Calculated properties

formula, system, functional, remark, lowest principal static dielectric constant, intermediate principal static dielectric constant, static relative permittivity ε_r (maximum principal value)
Sn-doped anatase TiO2 (4 Sn replacing Ti per 8 f.u.), "one SQS realization, zero-stress geometry, s.g. P2221, axes in the parent anatase setting with a ≤ b, fixed-cell monodomain response at 0 K", DFT (LDA), the same calculation in r2SCAN+rVV10 missed its lab check, 13.9, 39.8, 51.4
rutile TiO2 with 1 Ti replaced by Zr in a supercell of 8 formula units, "commensurately strained (110) film on SnO2, single Cm domain at 0 K, indexed on the ideal rutile cell with a ≤ b, fixed-strain boundary conditions", r2SCAN+rVV10 with PBEsol's Born charges and ε∞, "this method missed its lab check; functionals give different space groups; for one orientation of the dopants; the cell is polar, so this may be a frozen ferroelectric's response; undoped rutile TiO2 comes out much too soft", 57.3, 107, 154
SrTiO3 perovskite, "(110) film clamped to the lattice of SrVO3, space group Imm2, pseudocubic axes a ≤ b, single domain at 0 K and fixed strain", DFT-PBEsol, "the same calculation in r2SCAN+rVV10 missed its lab check; functionals disagree over twofold along one direction; functionals disagree on whether it's polar; the cell is polar, so this may be a frozen ferroelectric's response; omits the quantum motion that keeps real SrTiO3 non-polar", 129, 336, 483
Sr2TiO4 in the Ruddlesden-Popper structure, "(001) film clamped to the lattice of SrMoO3, space group Fmm2, the ideal Ruddlesden-Popper cell's axes a ≤ b, single domain at 0 K and fixed strain", r2SCAN+rVV10 with PBEsol's Born charges and ε∞, "this method missed its lab check; functionals disagree on how polar it is; the cell is polar, so this may be a frozen ferroelectric's response", 17.0, 409, 860